Simulation summary

| Compound | System | Theory | Remark | Result |
|---|---|---|---|---|
| SiO2 on Si(001) under 1.5% biaxial compression | Si atom (bonded to 4 O at 1.61 to 1.62 Å; bonded to the added O; 3.4 Å into the amorphous SiO2 from the interface) at interstitial O (charge -1; spin moment 1 μB; 4.1 Å into the amorphous SiO2 from the interface) in a stack | PBEsol ΔSCF on HSE06 geometries | atoms' shifts narrowly missed their lab check; one small model of the interface; includes a wider rearrangement of the stack; atoms move off their sites; a lower structure may be missing; the frozen core made Si's shifts 12% too large in test molecules; includes this model's interface dipole | ΔBE(Si 2p), final-state term, w.r.t. mean line inside defect-free Si 2.09 eV |
| MoS₂ | recoil event initiated on the sulfur sublattice, 2H structure, 3-fold Mo coordination, 150 atoms per simulation cell, 0 K, r2SCAN+rVV10 lattice, initial velocity ≈3° from [101̄0] and 65° from one of the atom's outgoing bond vectors, along a line missing the Mo 3.7 Å ahead by 1.4 Å, single 15.7 eV recoil event | r2SCAN molecular dynamics | - | PKA displacement at t = 442.45 fs 3.79 Å |